First-principles data

compound; space group; system; method; Curie temperature by linear response [K]
tetragonal Fe5Li3S8; P-4; transition: Curie; r2SCAN linear response, Monte Carlo; 784
rhombohedral CoF6LiPd; R3; transition: Curie; r2SCAN linear response, Monte Carlo; 435